{"compound": "4H-SiC", "space_group": "P6_3mc, #186", "system": "lead replacing silicon, 4H polytype, hexagonal (h) Si site, neutral, 1e20 defects/cm³, averaged over directions", "method": "HSE06 (partly with r2SCAN force constants) + T-matrix and Boltzmann transport", "remark": "the same calculation in r2SCAN missed its lab check; from a small supercell, whose images affect the defect strongly", "κL (300 K, defect mass perturbation only) [W/(m·K)]": 139, "phonon thermal conductivity at room temperature with defect-induced force-constant changes but no mass difference [W/(m·K)]": 347}
{"compound": "2H-AlN", "system": "phosphorus replacing aluminum, neutral, averaged over directions", "method": "PBEsol (partly with r2SCAN force constants) + T-matrix and Boltzmann transport", "remark": "the same calculation in r2SCAN missed its lab check", "lattice thermal conductivity at room temperature for a defect concentration of 1 × 10¹⁷ cm⁻³ [W/(m·K)]": 311, "κ_lat(300 K) at a defect concentration of 1×10¹⁸ cm⁻³ [W/(m·K)]": 300, "κL at room temperature with 1 × 10¹⁹ defects/cm³ [W/(m·K)]": 245, "lattice thermal conductivity κL (300 K, 1e20 defects/cm³) [W/(m·K)]": 123, "kL (300 K, defect conc. 1e21 cm⁻³) [W/(m·K)]": 41.6}
{"compound": "zinc indium gallium oxide (ZnInGaO4)", "space_group": "R3m, #160", "system": "tungsten replacing zinc, ordered model, charge +4, no free-carrier scattering, 1e20 defects/cm³, averaged over directions", "method": "HSE06 (partly with r2SCAN force constants) + T-matrix and Boltzmann transport", "remark": "the same calculation in r2SCAN missed its lab check on dopants that give free carriers; the real, disordered material conducts heat much less well", "κL (300 K, defect mass perturbation only) [W/(m·K)]": 19.6}
{"compound": "zinc-blende BP", "space_group": "F-43m, #216", "system": "tantalum replacing boron, charge +2, Ta relaxed off the site, no free-carrier scattering, 1e20 defects/cm³", "method": "r2SCAN + T-matrix and Boltzmann transport", "remark": "this method missed its lab check on dopants that give free carriers", "phonon thermal conductivity kph at room temperature for a Casimir length of 20 nm [W/(m·K)]": 23.5, "phonon thermal conductivity kph at room temperature for a Casimir length of 100 nm [W/(m·K)]": 45.0, "phonon thermal conductivity kph at room temperature for a Casimir length of 1000 nm [W/(m·K)]": 63.3}
{"compound": "beta-Ga2O3", "space_group": "C2/m", "system": "Er on Ga's site, octahedral Ga site, neutral, 1e20 defects/cm³, axes b < c < a", "method": "PBEsol (partly with r2SCAN force constants) + T-matrix and Boltzmann transport", "remark": "the same calculation in r2SCAN missed its lab check", "lattice contribution to the thermal conductivity parallel to a at room temperature [W/(m·K)]": 9.64, "lattice thermal conductivity along the b axis at room temperature [W/(m·K)]": 16.3, "phonon thermal conductivity normal to the (001) plane at room temperature [W/(m·K)]": 12.3}
{"compound": "α-Al2O3", "space_group": "R-3c, #167", "system": "arsenic replacing oxygen, charge -1, no free-carrier scattering, 1e20 defects/cm³", "method": "PBEsol (partly with r2SCAN force constants) + T-matrix and Boltzmann transport", "remark": "the same calculation in r2SCAN missed its lab check on dopants that give free carriers; the defect's scattering is probably a little low", "lattice thermal conductivity perpendicular to the c axis at room temperature [W/(m·K)]": 23.8, "κph(300 K) along c [W/(m·K)]": 23.5}
{"compound": "zinc-blende GaAs", "space_group": "F-43m", "system": "H on As's site, charge +2, H relaxed off the site, no free-carrier scattering, 1e20 defects/cm³", "method": "HSE06 (partly with r2SCAN force constants) + T-matrix and Boltzmann transport", "remark": "the same calculation in r2SCAN missed its lab check on dopants that give free carriers; the defect's scattering is probably a little low; rough, as an atom is too loosely held to be harmonic", "phonon thermal conductivity at room temperature with defect-induced force-constant changes but no mass difference [W/(m·K)]": 14.9}
{"compound": "C", "space_group": "Fd-3m, #227", "system": "substitutional vanadium atom, charge +1, V relaxed off the site, no free-carrier scattering, 1e20 defects/cm³", "method": "HSE06 (partly with r2SCAN force constants) + T-matrix and Boltzmann transport", "remark": "the same calculation in r2SCAN missed its lab check on dopants that give free carriers; from a small supercell, whose images affect the defect strongly", "phonon thermal conductivity kph at room temperature for a Casimir length of 20 nm [W/(m·K)]": 60.4, "phonon thermal conductivity kph at room temperature for a Casimir length of 100 nm [W/(m·K)]": 151, "phonon thermal conductivity kph at room temperature for a Casimir length of 1000 nm [W/(m·K)]": 285}
{"compound": "c-Si", "system": "substitutional tantalum atom, charge +1, Ta relaxed off the site, no free-carrier scattering, 1e20 defects/cm³", "method": "PBEsol (partly with r2SCAN force constants) + T-matrix and Boltzmann transport", "remark": "the same calculation in r2SCAN missed its lab check on dopants that give free carriers; from a small supercell, whose images affect the defect strongly", "κL (300 K, defect mass perturbation only) [W/(m·K)]": 52.4, "phonon thermal conductivity at room temperature with defect-induced force-constant changes but no mass difference [W/(m·K)]": 68.2}